First-principles data

PBEsol+DMFT run on MnPt3Sb8 (R-3, #148), neutral vacancy on the Sb sublattice (VSb) (next to 3 Pt and 1 Sb), 24-atom host supercell (remark: not the ground state) finished: largest lasting moment of a d shell in the paramagnet = 3.097 μB, largest instantaneous moment of a d shell = 3.307 μB
PBEsol+DMFT run on (010) MnO8Sb2Sn surface (Cmmm, #65), 10.2 Å thick layer (remark: not the ground state) finished: largest lasting moment of a d shell in the paramagnet = 4.824 μB, largest instantaneous moment of a d shell = 4.841 μB
PBEsol+DMFT run on B2 CoFe (Pm-3m), Be substituting for Co, 1 in 16 finished: largest lasting moment of a d shell in the paramagnet = 2.397 μB, largest instantaneous moment of a d shell = 2.669 μB
PBEsol+DMFT run on CrMg2S8Y3 (R-3m, #166), neutral vacancy on the S sublattice (VS) (next to 1 Mg and 3 Y), 28-atom host supercell finished: largest lasting moment of a d shell in the paramagnet = 3.173 μB, largest instantaneous moment of a d shell = 3.357 μB
PBEsol+DMFT run on InPd (Pm-3m, #221), Mo-for-Pd substitution (MoPd), substitution level 1/16 finished: largest lasting moment of a d shell in the paramagnet = 0.268 μB, largest instantaneous moment of a d shell = 1.847 μB
PBEsol+DMFT run on dicobalt germanide (P4/nmm, #129), neutral Ge on the Co site (GeCo) (9-fold site), 24-atom host supercell finished: largest lasting moment of a d shell in the paramagnet = 0.464 μB, largest instantaneous moment of a d shell = 1.468 μB
PBEsol+DMFT run on BaCoGd2O5 (Immm, #71) finished: largest lasting moment of a d shell in the paramagnet = 2.802 μB, largest instantaneous moment of a d shell = 2.846 μB
PBEsol+DMFT run on L12 Fe3Ga (Pm-3m, #221) finished: largest lasting moment of a d shell in the paramagnet = 1.651 μB, largest instantaneous moment of a d shell = 2.256 μB
PBEsol+DMFT run on (110) CoCu2Sc3 surface (P4/mmm, #123), 8.9 Å thick layer finished: largest lasting moment of a d shell in the paramagnet = 0.236 μB, largest instantaneous moment of a d shell = 1.431 μB, mass enhancement of the quasiparticles = 1.108
PBEsol+DMFT run on Al3Fe4Si (P4/mmm, #123), In-for-Al substitution (InAl) (14-fold site), substitution level 1/12 finished: largest lasting moment of a d shell in the paramagnet = 0.632 μB, largest instantaneous moment of a d shell = 1.740 μB
PBEsol+DMFT run on Bi2MnSe4 (I4_1/amd, #141), neutral vacancy on the Se sublattice (VSe), 28-atom host supercell finished: largest lasting moment of a d shell in the paramagnet = 4.765 μB, largest instantaneous moment of a d shell = 4.791 μB
PBEsol+DMFT run on CrNaSe2 (R3m, #160), As-for-Se substitution (AsSe) (site 2 of 2), substitution level 1/14 finished: largest lasting moment of a d shell in the paramagnet = 3.296 μB, largest instantaneous moment of a d shell = 3.506 μB
PBEsol+DMFT run on Ir2Ni4GaSi (P-4m2), Co substituting for Si, 1 in 4 finished: largest lasting moment of a d shell in the paramagnet = 1.311 μB, largest instantaneous moment of a d shell = 1.791 μB
PBEsol+DMFT run on CaO5V2 (P2_1/m, #11) finished: largest lasting moment of a d shell in the paramagnet = 0.995 μB, largest instantaneous moment of a d shell = 1.578 μB
PBEsol+DMFT run on BiIn2Ti5 (I4/mmm, #139) finished: largest lasting moment of a d shell in the paramagnet = 0.268 μB, largest instantaneous moment of a d shell = 1.690 μB, mass enhancement of the quasiparticles = 1.308
PBEsol+DMFT run on As2HfMnO8 (I-4m2, #119), neutral vacancy on the As sublattice (VAs) (site 2 of 2), 36-atom host supercell (remark: not the ground state) finished: largest lasting moment of a d shell in the paramagnet = 4.823 μB, largest instantaneous moment of a d shell = 4.841 μB